Computed values

| Formula | Symmetry | Method | θD from elastic constants [K] |
|---|---|---|---|
| Ca₃Ge₂Ni₇ | #166 | PBEsol | 398.4 |